DFT results

1. Y3NiAlS7 [P6_3]: r2SCAN and HSE06 ωLO,max 503 cm⁻¹
2. MgZn3(CO3)4 [R-3], at 600 K: DFT (r2SCAN) phonon frequency at 50% of cumulative κ_lat (grain size 100 nm) 93 cm⁻¹, phonon frequency at 90% of cumulative κ_lat (grain size 100 nm) 305 cm⁻¹
3. NaErSe2 [R-3m], at 300 K: DFT (r2SCAN) κ_lat 3.4 W m-1 K-1, isotope-pure lattice thermal conductivity (LTC) 3.4 W m-1 K-1, κL at 100 nm grain size 2.7 W m-1 K-1, lattice thermal diffusivity 2.1 mm²/s, volumetric heat capacity at constant volume 1.60 MJ/(m³ K), anharmonic phonon line width in % of frequency (heat-capacity-weighted average) 1.8
4. Bi4Te3Se3 [R3m]: r2SCAN+rVV10 dω/dP of the highest-frequency phonon 2.9 cm-1/GPa, mode gamma of the highest-energy phonon 0.50, lowest Grüneisen parameter among modes from 50 cm-1 upward 0.2, bulk modulus 29 GPa
5. Cu2Al2Se3S [C2]: DFT (r2SCAN) average on-site force constant of Cu 61 N/m, average on-site force constant of Al 176 N/m, average on-site force constant of Se 154 N/m, average on-site force constant of S 166 N/m
6. AgMgF3 [R-3c]: DFT (r2SCAN) (remark: has imaginary modes) ωLO,max 567 cm⁻¹
7. Mg5Ni3O8 [R-3m], at 600 K: r2SCAN+U phonon frequency at 50% of cumulative κ_lat (grain size 100 nm) 145 cm⁻¹, phonon frequency at 90% of cumulative κ_lat (grain size 100 nm) 393 cm⁻¹
8. MgAs4 [P4_12_12]: DFT (r2SCAN) highest longitudinal piezoelectric constant e 0.00 C/m2, effective d33 along the optimum direction 0.0 pC/N, largest shear piezoelectric modulus d 3.1 pC/N, hydrostatic piezoelectric strain coefficient (magnitude) 0.0 pC/N, maximum g33 over all directions 0.0 mV m/N, maximum piezoelectric coupling k² for the thickness mode 0.0 %